Simulation summary

Calculations on an In atom (bonded to 6 O; 3.65 Å from the defect) at an O vacancy holding one H (charge -1; as H on metal; the missing O was bonded to 2 In and 2 Zn; nearest metals Zn at 1.7 Å, Zn at 1.9 Å, In at 2.4 Å, Zn at 2.5 Å and Ga at 3.2 Å) in amorphous In-Ga-Zn-O (In:Ga:Zn = 3:1:1) with DFT (r2SCAN) (remark: not checked against measurements; a learned potential made the glass; it may ionize in a larger cell; metals trap two of the electrons, and in HSE06 such forms are almost never as stable as charge +1; includes a lasting rearrangement of the glass; without the cell's charged background, about 0.2 eV higher per unit of positive charge; with the core hole its sign may differ) yield an initial-state In 1s core-level shift (CLS) from the mean In binding energy in the defect-free film of -0.43 eV and an initial-state In 1s core-level binding energy shift relative to the same atom in the defect-free structure of -0.07 eV. With rev-vdW-DF2//r2SCAN+rVV10, we obtain for the etch reaction YF3(s) + HBr(g) → YF2Br(g) + HF(g) of YF3 in its bulk form (Pnma) (remark: only r2SCAN+rVV10 has a lab check's verdict) an overall reaction energy per atom removed of 4.15 eV. With DFT (r2SCAN), we obtain for an O atom (neighbours Zn at 1.89 Å (which has 3 O), Zn at 1.95 Å (4 O), Zn at 1.98 Å (4 O), Zn at 2.03 Å (4 O); 3.03 Å from the defect) at an O vacancy with one H 2.6 Å away (charge +1; as H on metal; the missing O was bonded to 1 In and 3 Zn; the metals nearest to the vacant site are Zn at 2.4 Å, Zn at 2.6 Å, Zn at 2.7 Å, In at 2.9 Å and Zn at 3.1 Å) in amorphous In-Zn-O with In:Zn = 1:5 (remark: such values missed their lab check; a learned potential made the glass; includes a lasting rearrangement of the glass) an electric quadrupole coupling constant C_Q of the O-17 nucleus of 3.41 MHz and a quadrupolar asymmetry of 0.61. Calculations on an O atom (bonded to 3 In and 1 Ga at 2.00 to 2.30 Å) in amorphous In-Ga-Zn oxide (In:Ga:Zn = 1:4:1) (defect-free, quenched sample 8) with HSE06 on r2SCAN geometries (remark: such values missed their lab check; a learned potential made the glass) yield an electric quadrupole coupling constant C_Q of the O-17 nucleus of 3.48 MHz.